Relaxed structures from a DFT study of a Si vacancy near the interface of SiO2 on 4H-SiC(11-20)

They can include metastable forms and reference structures, such as a clean host or a free molecule. Learned potentials proposed many of the starting structures, and made any amorphous part.

A periodic cell (C80H4O57Si105, charge +2), relaxed in r2SCAN:
246
Lattice="10.6618 0 0 0 10.0772 0 0.455 0.5969 26.1351" pbc="T T T"
C 8.102 2.12 0.535
Si 2.802 0.165 0.617
C 2.826 2.086 0.594
C 6.418 9.526 0.624
Si 8.118 0.22 0.712
Si 4.575 5.196 0.734
C 4.551 7.084 0.673
Si 6.339 7.631 0.676
Si 1.022 2.641 0.763
Si 6.332 2.732 0.779
C 0.936 4.538 0.794
Si 9.924 5.361 0.79
C 10.047 7.228 0.752
C 1.084 9.52 0.759
C 6.34 4.604 0.853
Si 1.173 7.677 0.888
Si 9.021 2.735 2.13
Si 0.123 0.18 2.218
Si 5.444 0.159 2.161
Si 3.696 2.676 2.186
Si 3.715 7.722 2.25
Si 9.047 7.78 2.236
C 3.672 9.625 2.204
C 9.011 9.665 2.238
C 5.461 2.047 2.277
C 0.119 2.064 2.267
C 3.689 4.56 2.266
C 9.029 4.626 2.285
Si 1.916 5.171 2.295
Si 7.252 5.231 2.341
C 7.268 7.116 2.258
C 1.981 7.041 2.384
Si 2.796 0.175 3.744
C 8.127 2.093 3.727
C 6.351 9.624 3.743
Si 8.123 0.202 3.752
C 2.793 2.068 3.753
Si 1.011 2.686 3.79
Si 6.35 2.693 3.789
C 1.026 4.568 3.838
Si 4.574 5.206 3.804
Si 9.918 5.219 3.805
C 4.605 7.105 3.795
C 9.915 7.119 3.8
Si 1.037 7.728 3.824
Si 6.365 7.742 3.778
C 1.024 9.615 3.771
C 6.347 4.583 3.884
Si 0.128 0.174 5.3
Si 5.451 0.18 5.278
C 0.118 2.062 5.327
C 5.457 2.083 5.336
Si 3.67 2.693 5.3
Si 9.014 2.691 5.276
C 9.016 4.577 5.329
Si 3.698 7.732 5.31
Si 9.023 7.746 5.311
C 3.683 9.619 5.305
C 9.007 9.629 5.304
C 3.706 4.583 5.367
Si 1.9 5.209 5.363
Si 7.268 5.204 5.401
C 1.915 7.105 5.372
C 7.256 7.103 5.37
Si 2.781 0.174 6.834
Si 8.126 0.18 6.826
C 2.771 2.068 6.838
C 8.117 2.064 6.834
Si 6.337 7.79 6.828
C 6.346 9.641 6.845
Si 6.348 2.647 6.875
Si 0.992 2.694 6.858
C 0.96 4.583 6.897
Si 4.601 5.2 6.915
Si 9.827 5.205 6.866
C 4.609 7.097 6.875
C 9.862 7.104 6.876
Si 1.015 7.736 6.881
C 1 9.621 6.856
C 6.47 4.608 7.086
C 5.436 2.062 8.394
C 10.758 2.087 8.407
Si 3.649 2.684 8.374
Si 8.975 2.65 8.385
C 3.656 4.571 8.389
C 8.758 4.609 8.392
C 7.231 4.733 8.397
Si 1.879 5.21 8.404
C 1.908 7.105 8.4
Si 3.679 7.735 8.376
Si 9.034 7.789 8.392
C 3.669 9.617 8.377
C 8.991 9.641 8.382
Si 5.434 10.254 8.377
Si 10.784 10.26 8.391
C 6.474 4.602 9.709
C 2.765 2.063 9.9
C 8.112 2.061 9.93
Si 6.343 2.645 9.918
C 0.971 4.583 9.919
Si 4.608 5.197 9.862
Si 9.838 5.203 9.918
C 4.624 7.093 9.863
C 9.877 7.101 9.903
Si 1.022 7.738 9.923
Si 6.36 7.783 9.909
C 0.994 9.627 9.928
C 6.343 9.639 9.903
Si 2.775 10.248 9.919
Si 8.121 10.254 9.935
Si 0.99 2.696 9.956
Si 3.657 2.688 11.426
C 3.718 4.571 11.412
Si 7.283 5.202 11.391
C 1.928 7.109 11.437
C 7.284 7.101 11.38
Si 3.71 7.719 11.423
C 3.675 9.608 11.444
C 5.442 2.087 11.463
C 10.767 2.082 11.513
Si 9.002 2.687 11.479
C 9.034 4.574 11.456
Si 1.921 5.215 11.453
Si 9.052 7.744 11.467
C 9.001 9.624 11.456
Si 5.432 10.261 11.459
Si 10.779 10.262 11.485
C 2.739 2.041 12.904
C 6.379 4.58 12.937
C 4.645 7.041 12.882
Si 6.373 7.745 12.935
C 8.082 2.05 12.993
Si 6.334 2.698 13.033
C 1.094 4.626 13.029
Si 4.596 5.164 12.984
Si 9.962 5.234 12.97
C 9.958 7.117 12.987
Si 1.08 7.749 13.014
C 0.999 9.623 13.006
C 6.302 9.636 12.972
Si 2.763 10.238 12.995
Si 8.081 10.233 12.999
Si 1.021 2.729 13.069
Si 3.57 2.599 14.439
Si 8.976 2.735 14.449
Si 7.296 5.305 14.448
Si 3.858 7.684 14.398
C 9.04 4.613 14.46
C 2.077 7.209 14.525
C 7.265 7.163 14.463
Si 9.024 7.706 14.524
C 3.72 9.526 14.48
C 8.989 9.561 14.468
Si 10.7 10.222 14.522
C 5.359 2.045 14.556
C 10.723 2.042 14.59
C 3.731 4.501 14.57
Si 1.999 5.33 14.595
Si 5.448 10.225 14.585
H 8.501 9.932 15.378
H 2.86 2.08 15.622
O 4.769 7.253 15.715
O 0.956 5.049 15.805
O 6.438 4.987 15.791
O 9.701 6.924 15.837
O 3.067 9.47 15.805
O 6.21 9.459 15.82
O 5.451 2.686 15.875
Si 10.012 5.313 15.916
O 0.566 9.463 15.862
O 8.444 2.343 15.959
O 0.33 2.432 15.994
Si 4.989 4.286 15.99
Si 6.303 7.812 15.971
Si 1.787 8.402 15.978
Si 9.674 2.801 16.956
O 9.591 4.426 17.209
O 1.656 7.589 17.348
O 4.378 4.632 17.422
O 6.96 7.462 17.407
O 9.673 2.06 18.347
Si 7.171 8.093 18.915
Si 4.553 4.294 18.996
Si 1.722 7.788 18.958
O 8.608 8.852 18.963
O 5.855 9.014 19.118
O 3.293 8.064 19.211
O 3.95 2.848 19.286
O 0.617 8.911 19.341
O 6.12 4.305 19.358
O 3.776 10.457 19.615
O 1.4 6.466 19.841
Si 9.313 2.102 19.926
O 3.768 5.364 19.888
Si 4.416 9.022 19.852
Si 9.826 9.196 20.001
O 7.203 7.056 20.145
Si 3.3 1.746 20.245
O 7.762 2.439 20.159
O 1.701 1.948 20.256
O 9.677 0.647 20.469
O 10.174 3.197 20.737
Si 6.876 3.685 20.654
Si 2.474 5.701 20.796
Si 1 2.962 21.303
O 7.743 4.848 21.344
O 1.78 4.374 21.382
O 9.717 8.387 21.389
O 4.605 8.638 21.41
Si 7.177 6.334 21.596
O 3.706 1.793 21.809
O 5.805 3.237 21.755
O 3.016 6.607 22.032
O 5.658 6.344 22.169
Si 4.414 7.359 22.381
Si 4.993 2.206 22.67
O 1.014 2.302 22.796
O 8.104 6.99 22.751
Si 8.984 8.341 22.819
O 5.885 0.915 23
O 7.992 9.571 23.149
Si 7.181 0.654 23.922
O 8.065 2.021 23.947
O 4.418 7.885 23.914
O 4.541 2.904 24.049
O 10.129 8.268 23.974
O 10.036 3.775 24.062
Si 0.856 3.135 24.164
O 2.219 4.029 24.362
O 7.578 4.56 24.467
Si 8.638 3.302 24.744
Si 3.641 3.674 25.121
Si 3.966 8.349 25.374
Si 10.304 8.978 25.401
O 6.473 10.464 25.395
Si 7.771 5.796 25.525
O 7.457 7.42 25.499
O 0.977 9.947 25.533
O 3.874 9.988 25.491
O 9.158 10.117 25.541
O 0.759 2.453 25.643
O 4.322 5.097 25.557
O 9.38 5.649 25.698
O 2.481 7.738 25.721
H 6.006 2.885 25.761
H 1.915 5.534 26.057

A periodic cell (C80H4O57Si105, charge +2), relaxed in r2SCAN:
246
Lattice="10.6618 0 0 0 10.0772 0 0.455 0.5969 26.1351" pbc="T T T"
C 8.105 2.12 0.541
Si 2.803 0.163 0.615
C 2.828 2.084 0.594
C 6.416 9.528 0.621
Si 8.118 0.219 0.715
Si 4.573 5.196 0.729
C 4.549 7.084 0.666
Si 6.338 7.631 0.663
Si 1.023 2.636 0.763
Si 6.334 2.732 0.784
C 0.932 4.533 0.796
Si 9.924 5.359 0.802
C 10.048 7.226 0.753
C 1.085 9.518 0.758
C 6.338 4.602 0.854
Si 1.173 7.675 0.884
Si 9.023 2.731 2.139
Si 0.123 0.176 2.218
Si 5.445 0.161 2.162
Si 3.7 2.675 2.185
C 7.266 7.116 2.236
Si 3.715 7.72 2.243
Si 9.042 7.777 2.232
C 3.673 9.624 2.201
C 9.011 9.663 2.241
C 5.464 2.049 2.284
C 0.122 2.059 2.268
C 3.688 4.558 2.26
C 9.027 4.623 2.306
Si 1.914 5.168 2.291
Si 7.251 5.234 2.34
C 1.979 7.037 2.379
Si 2.8 0.173 3.741
C 8.134 2.091 3.738
C 6.352 9.628 3.739
Si 8.123 0.197 3.757
C 2.799 2.065 3.752
Si 1.015 2.677 3.79
Si 6.356 2.691 3.802
C 1.019 4.561 3.838
Si 4.583 5.209 3.789
Si 9.916 5.221 3.826
C 4.606 7.106 3.783
C 9.91 7.116 3.8
Si 1.032 7.724 3.818
Si 6.371 7.745 3.758
C 1.025 9.611 3.769
C 6.356 4.583 3.885
Si 0.131 0.162 5.301
Si 5.465 0.173 5.294
C 0.126 2.054 5.331
Si 3.69 2.679 5.297
Si 9.018 2.682 5.289
C 3.706 4.572 5.338
Si 1.92 5.206 5.336
C 7.249 7.12 5.315
Si 3.687 7.735 5.296
Si 9.014 7.734 5.313
C 3.686 9.621 5.297
C 9.01 9.626 5.314
C 5.481 2.089 5.359
C 9.006 4.567 5.397
Si 7.247 5.247 5.404
C 1.911 7.096 5.355
Si 2.792 0.16 6.833
C 2.794 2.053 6.836
C 4.559 7.108 6.84
Si 6.335 7.702 6.825
Si 8.118 10.227 6.845
C 8.128 2.088 6.856
Si 1.026 2.662 6.851
Si 6.349 2.717 6.912
C 1.037 4.552 6.885
Si 4.54 5.235 6.874
Si 9.961 5.189 6.861
C 9.893 7.066 6.873
Si 1.027 7.716 6.874
C 1.007 9.601 6.852
C 6.35 9.595 6.85
C 6.421 4.68 7.084
C 10.801 2.041 8.406
C 5.444 2.05 8.393
Si 9.051 2.604 8.382
Si 3.668 2.672 8.374
C 3.683 4.567 8.389
Si 1.921 5.201 8.403
C 6.792 5.352 8.391
C 7.135 6.859 8.382
C 1.916 7.092 8.4
Si 8.978 7.637 8.388
Si 3.683 7.737 8.376
C 3.674 9.614 8.377
C 8.976 9.553 8.381
Si 5.449 10.234 8.376
Si 10.777 10.198 8.39
C 6.427 4.679 9.705
C 2.787 2.05 9.902
C 8.123 2.09 9.902
Si 6.345 2.72 9.877
C 1.046 4.555 9.93
Si 4.547 5.234 9.902
Si 9.972 5.192 9.925
C 4.566 7.106 9.904
C 9.903 7.066 9.903
Si 1.032 7.719 9.928
Si 6.342 7.703 9.932
C 1.001 9.608 9.931
C 6.345 9.597 9.899
Si 2.785 10.236 9.921
Si 8.114 10.226 9.913
Si 1.023 2.665 9.962
C 5.466 2.097 11.438
Si 3.675 2.677 11.43
C 3.718 4.562 11.44
C 9.022 4.567 11.387
Si 7.262 5.248 11.385
C 7.276 7.122 11.436
Si 3.693 7.725 11.443
C 9.004 9.624 11.443
Si 5.445 10.259 11.446
C 10.773 2.076 11.508
Si 9.006 2.681 11.462
Si 1.941 5.214 11.479
C 1.92 7.102 11.456
Si 9.042 7.736 11.462
C 3.677 9.613 11.454
Si 10.781 10.253 11.483
C 2.744 2.041 12.905
C 6.388 4.584 12.934
Si 9.96 5.239 12.948
C 4.644 7.045 12.898
C 8.089 2.05 12.976
Si 6.34 2.7 13.019
C 1.087 4.621 13.028
Si 4.605 5.169 12.999
C 9.95 7.117 12.986
Si 1.072 7.747 13.021
Si 6.375 7.752 12.961
C 0.998 9.622 13.008
C 6.3 9.643 12.977
Si 2.765 10.239 13
Si 8.08 10.231 12.991
Si 1.025 2.723 13.068
Si 3.575 2.598 14.44
Si 8.978 2.732 14.433
C 9.039 4.612 14.435
Si 7.293 5.308 14.448
Si 3.856 7.686 14.411
C 2.072 7.209 14.532
C 7.259 7.166 14.488
Si 9.016 7.706 14.526
C 3.719 9.528 14.488
C 8.988 9.561 14.462
Si 10.698 10.22 14.522
C 5.364 2.048 14.55
C 10.723 2.039 14.587
C 3.732 4.501 14.575
Si 1.999 5.331 14.6
Si 5.449 10.228 14.587
H 8.494 9.933 15.369
H 2.863 2.077 15.621
O 4.764 7.257 15.731
O 0.955 5.04 15.806
O 6.441 4.978 15.791
O 9.706 6.921 15.83
O 3.062 9.472 15.811
O 6.207 9.463 15.826
O 8.437 2.342 15.941
O 5.449 2.683 15.874
Si 10.013 5.311 15.901
O 0.56 9.464 15.864
O 0.322 2.429 15.992
Si 4.99 4.282 15.994
Si 6.299 7.816 15.986
Si 1.782 8.403 15.983
Si 9.661 2.799 16.946
O 9.573 4.425 17.189
O 4.379 4.629 17.425
O 6.956 7.466 17.422
O 1.651 7.589 17.352
O 9.653 2.065 18.34
Si 7.171 8.102 18.924
Si 4.554 4.292 18.999
Si 1.724 7.789 18.961
O 8.61 8.858 18.968
O 5.857 9.027 19.127
O 3.298 8.057 19.208
O 3.961 2.84 19.288
O 0.622 8.914 19.345
O 6.122 4.31 19.36
O 3.759 10.45 19.618
O 1.399 6.468 19.844
Si 9.308 2.106 19.923
O 3.762 5.357 19.89
Si 4.414 9.023 19.853
Si 9.83 9.2 20.003
Si 3.298 1.746 20.247
O 7.757 2.438 20.166
O 7.203 7.064 20.153
O 1.701 1.958 20.253
O 9.684 0.653 20.466
O 10.171 3.203 20.728
Si 6.874 3.688 20.657
Si 2.472 5.701 20.799
Si 0.995 2.967 21.301
O 7.743 4.851 21.345
O 1.772 4.378 21.389
O 9.72 8.393 21.391
O 4.603 8.638 21.41
Si 7.178 6.336 21.599
O 3.705 1.792 21.81
O 5.799 3.244 21.757
O 3.016 6.606 22.034
O 5.658 6.344 22.171
Si 4.413 7.358 22.381
Si 4.992 2.206 22.668
O 1.006 2.304 22.793
O 8.107 6.992 22.752
Si 8.985 8.343 22.819
O 5.892 0.919 22.993
O 7.995 9.573 23.149
Si 7.184 0.658 23.921
O 8.072 2.022 23.95
O 4.418 7.886 23.912
O 10.13 8.267 23.976
O 4.541 2.898 24.051
O 10.039 3.781 24.069
Si 0.856 3.134 24.164
O 2.22 4.027 24.361
O 7.58 4.56 24.468
Si 8.641 3.304 24.749
Si 3.642 3.671 25.12
Si 3.963 8.349 25.371
Si 10.303 8.976 25.402
O 6.473 10.469 25.391
Si 7.767 5.795 25.526
O 7.452 7.417 25.485
O 0.977 9.944 25.533
O 3.873 9.988 25.488
O 9.159 10.115 25.544
O 0.761 2.449 25.642
O 4.323 5.095 25.552
O 9.373 5.641 25.719
O 2.478 7.735 25.715
H 6.009 2.881 25.767
H 1.907 5.531 26.057

A periodic cell (C80H4O57Si105), relaxed in r2SCAN:
246
Lattice="10.6618 0 0 0 10.0772 0 0.455 0.5969 26.1351" pbc="T T T"
C 8.102 2.12 0.521
Si 2.805 0.162 0.619
C 2.824 2.085 0.585
C 6.419 9.525 0.612
Si 8.119 0.218 0.71
Si 4.571 5.194 0.72
C 4.552 7.083 0.658
C 10.05 7.228 0.737
Si 6.343 7.629 0.66
Si 1.019 2.64 0.767
Si 6.329 2.73 0.769
C 0.933 4.537 0.774
C 6.337 4.601 0.819
Si 9.921 5.359 0.782
C 1.086 9.521 0.753
Si 1.175 7.676 0.885
Si 9.019 2.736 2.136
Si 0.125 0.179 2.221
Si 5.448 0.155 2.16
Si 3.696 2.674 2.186
C 3.685 4.558 2.24
C 7.272 7.112 2.218
Si 3.72 7.718 2.249
Si 9.047 7.779 2.231
C 3.675 9.622 2.194
C 9.014 9.666 2.226
C 5.461 2.043 2.258
C 0.118 2.063 2.26
C 9.027 4.627 2.266
Si 1.911 5.17 2.285
Si 7.253 5.231 2.311
C 1.983 7.04 2.369
Si 2.8 0.172 3.747
C 2.79 2.065 3.739
C 8.132 2.095 3.721
C 6.359 9.616 3.72
Si 8.128 0.202 3.757
Si 1.009 2.688 3.793
Si 6.35 2.686 3.788
C 1.012 4.57 3.812
C 6.35 4.576 3.82
Si 4.579 5.204 3.786
Si 9.907 5.222 3.804
C 4.614 7.103 3.774
C 9.916 7.124 3.781
Si 1.037 7.728 3.821
Si 6.382 7.732 3.762
C 1.026 9.617 3.762
Si 0.134 0.178 5.308
Si 5.462 0.16 5.279
C 5.455 2.046 5.308
C 0.124 2.069 5.325
Si 3.681 2.687 5.293
Si 9.012 2.704 5.296
C 3.676 4.575 5.311
C 9.021 4.59 5.332
Si 1.909 5.215 5.33
C 1.927 7.107 5.342
C 7.261 7.107 5.306
Si 3.704 7.725 5.309
Si 9.028 7.747 5.315
C 3.687 9.613 5.29
C 9.014 9.636 5.298
Si 7.255 5.219 5.371
Si 2.801 0.173 6.836
Si 8.13 0.176 6.844
C 2.791 2.066 6.833
C 8.119 2.074 6.839
C 6.247 4.503 6.756
C 4.586 7.1 6.844
C 9.933 7.128 6.843
Si 6.368 7.705 6.84
C 1.025 9.629 6.849
C 6.352 9.616 6.83
Si 1.013 2.701 6.861
Si 6.338 2.674 6.871
C 1.03 4.587 6.862
Si 4.563 5.209 6.874
Si 9.908 5.244 6.851
Si 1.04 7.741 6.866
C 5.445 2.043 8.395
C 10.785 2.087 8.407
Si 3.674 2.684 8.377
Si 8.983 2.72 8.386
C 3.665 4.571 8.391
C 9.19 4.574 8.392
Si 1.902 5.215 8.406
C 1.92 7.111 8.401
C 7.297 7.272 8.376
Si 3.698 7.726 8.377
Si 9.055 7.726 8.387
C 3.682 9.611 8.377
C 9.031 9.638 8.38
Si 5.457 10.232 8.378
Si 10.797 10.265 8.392
C 2.783 2.061 9.907
C 8.113 2.07 9.924
Si 6.333 2.672 9.924
Si 4.57 5.205 9.907
Si 9.913 5.241 9.935
C 4.592 7.094 9.899
C 9.94 7.125 9.932
Si 1.042 7.742 9.938
Si 6.375 7.699 9.916
C 1.017 9.633 9.935
C 6.347 9.614 9.919
Si 2.793 10.246 9.92
Si 8.126 10.248 9.915
Si 1.009 2.703 9.955
C 1.036 4.588 9.956
C 6.25 4.497 10.051
Si 3.665 2.68 11.438
Si 7.266 5.213 11.433
C 7.286 7.102 11.446
Si 3.709 7.711 11.432
C 5.435 2.05 11.494
C 10.769 2.088 11.515
Si 8.998 2.699 11.461
C 3.685 4.561 11.47
C 9.035 4.586 11.457
Si 1.925 5.219 11.49
C 1.933 7.11 11.468
Si 9.054 7.745 11.462
C 3.676 9.6 11.459
C 9.007 9.63 11.458
Si 5.441 10.24 11.463
Si 10.782 10.266 11.479
C 2.732 2.036 12.921
C 4.651 7.036 12.905
C 8.082 2.051 12.997
Si 6.328 2.689 13.038
C 6.378 4.57 13.018
Si 4.598 5.159 13.005
Si 9.946 5.237 12.976
C 9.953 7.12 13.009
Si 1.073 7.749 13.018
Si 6.387 7.734 12.958
C 0.997 9.625 13.017
C 6.308 9.625 12.995
Si 2.765 10.233 12.995
Si 8.084 10.231 12.992
Si 1.014 2.73 13.069
C 1.077 4.627 13.06
Si 3.564 2.596 14.445
Si 8.97 2.734 14.447
Si 3.858 7.68 14.405
C 9.036 4.614 14.485
Si 7.288 5.302 14.499
C 2.075 7.209 14.54
C 7.263 7.16 14.508
Si 9.021 7.706 14.536
C 3.721 9.523 14.488
C 8.987 9.562 14.475
Si 10.697 10.221 14.521
C 5.353 2.04 14.574
C 10.715 2.04 14.595
C 3.724 4.499 14.597
Si 1.99 5.329 14.61
Si 5.45 10.22 14.588
H 8.494 9.94 15.379
H 2.865 2.082 15.638
O 4.758 7.26 15.742
O 0.96 5.057 15.839
O 3.061 9.479 15.815
O 6.199 9.464 15.846
O 5.466 2.692 15.888
O 6.435 5.002 15.861
Si 10.013 5.316 15.925
O 9.701 6.927 15.861
O 0.561 9.469 15.874
O 8.441 2.344 15.968
O 0.329 2.433 16.004
Si 4.985 4.285 15.998
Si 6.295 7.816 15.98
Si 1.784 8.409 15.969
Si 9.671 2.807 16.951
O 9.593 4.427 17.228
O 4.358 4.619 17.436
O 6.94 7.477 17.436
O 1.658 7.604 17.354
O 9.663 2.063 18.35
Si 7.167 8.116 18.922
Si 4.555 4.278 18.995
Si 1.732 7.789 18.954
O 8.611 8.866 18.975
O 5.861 9.053 19.148
O 3.311 8.031 19.22
O 3.996 2.812 19.29
O 6.122 4.315 19.363
O 0.634 8.916 19.358
O 3.715 10.429 19.623
O 1.401 6.468 19.841
Si 9.31 2.107 19.923
O 3.753 5.321 19.907
Si 4.411 9.02 19.858
Si 9.837 9.203 20.005
Si 3.3 1.741 20.247
O 1.708 1.986 20.25
O 7.759 2.44 20.172
O 7.198 7.077 20.154
O 9.689 0.655 20.473
O 10.167 3.204 20.738
Si 6.873 3.691 20.657
Si 2.467 5.701 20.802
Si 0.991 2.974 21.311
O 7.743 4.858 21.337
O 1.751 4.395 21.406
O 9.726 8.391 21.389
O 4.603 8.643 21.417
Si 7.178 6.343 21.596
O 3.714 1.781 21.807
O 5.798 3.25 21.756
O 3.018 6.612 22.03
O 5.658 6.349 22.169
Si 4.414 7.363 22.389
Si 4.998 2.206 22.671
O 8.111 6.996 22.744
O 1.012 2.295 22.791
Si 8.99 8.348 22.82
O 5.903 0.923 22.982
O 7.995 9.578 23.129
Si 7.195 0.662 23.92
O 8.078 2.028 23.927
O 4.418 7.892 23.912
O 4.537 2.897 24.044
O 10.042 3.775 24.049
O 10.136 8.278 23.967
Si 0.859 3.132 24.165
O 2.226 4.02 24.34
O 7.591 4.563 24.438
Si 8.644 3.305 24.746
Si 3.64 3.669 25.125
Si 3.966 8.353 25.38
Si 10.305 8.982 25.405
O 6.477 10.471 25.378
O 4.32 5.098 25.532
Si 7.769 5.797 25.506
O 7.448 7.42 25.464
O 0.972 9.957 25.525
O 3.874 9.993 25.48
O 9.152 10.118 25.524
O 0.76 2.453 25.637
H 6.014 2.886 25.742
O 9.378 5.655 25.68
O 2.476 7.746 25.702
H 1.914 5.531 26.038

A periodic cell (C80H4O57Si105, charge +1, net moment 1 μB), relaxed in r2SCAN:
246
Lattice="10.6618 0 0 0 10.0772 0 0.455 0.5969 26.1351" pbc="T T T"
C 8.102 2.123 0.514
Si 2.802 0.167 0.61
C 2.823 2.088 0.578
Si 6.34 7.634 0.647
C 6.416 9.53 0.603
Si 8.118 0.222 0.701
Si 4.569 5.199 0.706
C 4.549 7.088 0.653
C 10.048 7.232 0.732
C 1.084 9.524 0.748
Si 1.019 2.644 0.758
Si 6.33 2.733 0.756
C 0.932 4.541 0.766
C 6.334 4.605 0.802
Si 9.92 5.364 0.768
Si 1.173 7.68 0.877
Si 5.445 0.16 2.149
Si 9.02 2.739 2.123
Si 0.124 0.183 2.213
C 5.461 2.048 2.25
Si 3.696 2.679 2.174
C 3.683 4.562 2.231
C 7.268 7.119 2.209
Si 3.716 7.723 2.239
Si 9.045 7.783 2.22
C 3.672 9.627 2.188
C 9.011 9.669 2.221
C 0.118 2.066 2.254
C 9.026 4.63 2.255
Si 1.909 5.173 2.273
Si 7.252 5.237 2.286
C 1.98 7.043 2.364
Si 2.798 0.177 3.737
Si 8.127 0.205 3.748
C 2.791 2.069 3.734
C 8.133 2.098 3.715
Si 6.377 7.741 3.747
C 6.356 9.624 3.715
Si 1.009 2.69 3.784
Si 6.352 2.691 3.772
C 1.012 4.571 3.805
C 6.346 4.581 3.795
Si 4.575 5.21 3.769
Si 9.908 5.224 3.789
C 4.609 7.109 3.769
C 9.912 7.126 3.776
Si 1.032 7.731 3.811
C 1.024 9.62 3.758
Si 0.133 0.178 5.301
Si 5.459 0.167 5.27
C 0.127 2.069 5.322
C 5.457 2.059 5.303
Si 3.68 2.691 5.283
Si 9.016 2.702 5.284
C 3.672 4.58 5.301
C 9.02 4.59 5.322
Si 1.905 5.215 5.321
Si 7.261 5.232 5.318
C 1.918 7.108 5.34
C 7.254 7.116 5.296
Si 3.693 7.733 5.296
Si 9.025 7.749 5.305
C 3.684 9.62 5.287
C 9.013 9.636 5.295
C 6.245 4.519 6.687
Si 2.798 0.175 6.831
Si 8.129 0.172 6.835
C 2.796 2.07 6.832
C 8.126 2.069 6.836
Si 9.91 5.23 6.84
C 4.572 7.11 6.839
C 9.919 7.117 6.844
Si 6.345 7.718 6.817
C 1.022 9.624 6.847
C 6.348 9.621 6.827
Si 1.016 2.696 6.856
Si 6.353 2.675 6.856
C 1.03 4.584 6.863
Si 4.552 5.226 6.852
Si 1.032 7.737 6.861
C 5.456 2.062 8.396
C 10.794 2.066 8.408
Si 3.678 2.691 8.372
Si 9.004 2.688 8.382
C 9.211 4.529 8.396
C 3.681 4.581 8.391
Si 1.905 5.217 8.402
C 1.916 7.112 8.402
C 7.251 7.28 8.378
Si 3.69 7.736 8.374
Si 9.05 7.718 8.386
C 3.682 9.62 8.379
C 9.017 9.624 8.383
Si 5.459 10.24 8.376
Si 10.798 10.251 8.39
C 2.788 2.065 9.908
C 8.121 2.066 9.93
Si 6.35 2.671 9.926
Si 4.56 5.225 9.916
Si 9.921 5.227 9.943
C 4.58 7.106 9.908
C 9.928 7.114 9.935
Si 1.036 7.738 9.939
Si 6.355 7.713 9.937
C 1.015 9.629 9.939
C 6.345 9.619 9.927
Si 2.792 10.249 9.921
Si 8.126 10.243 9.922
Si 1.012 2.699 9.951
C 1.04 4.586 9.958
C 6.248 4.511 10.127
Si 3.664 2.687 11.436
Si 3.701 7.719 11.442
C 5.437 2.062 11.501
C 10.773 2.089 11.521
Si 9.001 2.698 11.468
C 3.69 4.566 11.482
C 9.039 4.585 11.472
Si 1.925 5.222 11.492
Si 7.279 5.226 11.482
C 1.928 7.113 11.474
C 7.283 7.11 11.46
Si 9.055 7.746 11.471
C 3.676 9.608 11.466
C 9.009 9.63 11.465
Si 5.442 10.244 11.47
Si 10.785 10.265 11.483
C 2.737 2.042 12.926
C 4.651 7.045 12.915
C 8.081 2.051 13.011
Si 6.332 2.695 13.034
C 6.376 4.568 13.049
Si 4.6 5.168 13.018
Si 9.952 5.241 12.991
C 9.954 7.123 13.019
Si 6.389 7.739 12.975
Si 1.074 7.754 13.026
C 1 9.629 13.023
C 6.31 9.631 13.004
Si 2.767 10.239 13.001
Si 8.09 10.23 13.001
Si 1.013 2.736 13.073
C 1.083 4.63 13.068
Si 3.552 2.613 14.449
Si 3.864 7.683 14.422
Si 8.974 2.739 14.461
C 9.042 4.618 14.498
Si 7.297 5.304 14.526
C 2.079 7.221 14.548
C 7.263 7.161 14.523
C 3.721 9.538 14.504
C 8.989 9.564 14.485
Si 10.7 10.225 14.529
C 5.352 2.039 14.609
C 10.72 2.043 14.601
C 3.728 4.506 14.608
Si 1.992 5.339 14.62
Si 9.025 7.708 14.55
Si 5.469 10.213 14.603
H 8.501 9.944 15.39
H 2.87 2.09 15.649
O 0.966 5.064 15.848
O 4.762 7.262 15.754
O 3.065 9.492 15.819
O 5.494 2.696 15.878
O 6.441 4.995 15.884
Si 10.02 5.318 15.944
O 9.708 6.929 15.871
O 0.566 9.479 15.881
O 6.207 9.461 15.86
O 8.448 2.343 15.978
O 0.335 2.439 16.003
Si 4.982 4.301 16.015
Si 6.302 7.813 16.004
Si 1.784 8.416 15.987
Si 9.681 2.803 16.966
O 9.601 4.424 17.239
O 4.343 4.606 17.444
O 6.948 7.466 17.448
O 1.662 7.605 17.361
O 9.681 2.051 18.355
Si 7.169 8.114 18.938
Si 4.548 4.271 19.012
Si 1.733 7.788 18.968
O 8.613 8.864 18.975
O 5.859 9.049 19.141
O 3.313 8.026 19.221
O 3.996 2.801 19.289
O 6.119 4.317 19.358
O 0.634 8.918 19.359
O 3.712 10.422 19.625
O 1.396 6.466 19.847
Si 9.31 2.1 19.929
O 3.743 5.315 19.912
Si 4.412 9.015 19.862
Si 9.836 9.199 20.011
O 1.704 1.985 20.246
O 7.758 2.441 20.151
O 7.197 7.078 20.167
Si 3.295 1.734 20.25
O 9.682 0.649 20.482
O 10.163 3.199 20.742
Si 6.874 3.688 20.65
Si 2.46 5.698 20.813
Si 0.988 2.969 21.312
O 7.744 4.852 21.335
O 1.744 4.391 21.413
O 9.723 8.378 21.387
O 4.611 8.634 21.416
Si 7.177 6.334 21.606
O 5.795 3.241 21.743
O 3.708 1.778 21.809
O 3.016 6.61 22.034
O 5.657 6.337 22.175
Si 4.415 7.356 22.39
Si 4.997 2.203 22.666
O 1.009 2.285 22.79
O 8.111 6.986 22.753
Si 8.989 8.34 22.82
O 5.901 0.918 22.976
O 7.994 9.571 23.127
Si 7.193 0.659 23.91
O 8.078 2.025 23.919
O 4.422 7.891 23.911
O 4.542 2.899 24.039
O 10.043 3.776 24.043
O 10.138 8.276 23.964
Si 0.857 3.128 24.159
O 2.224 4.017 24.335
O 7.589 4.562 24.426
Si 8.644 3.305 24.731
Si 3.639 3.67 25.113
Si 3.963 8.357 25.372
Si 10.305 8.986 25.396
O 6.475 10.475 25.372
O 4.315 5.101 25.524
Si 7.767 5.801 25.487
O 7.446 7.425 25.456
O 0.972 9.96 25.521
O 3.873 9.996 25.475
O 9.152 10.12 25.519
O 0.756 2.453 25.635
H 6.012 2.882 25.733
O 9.376 5.66 25.669
O 2.475 7.748 25.699
H 1.914 5.532 26.03
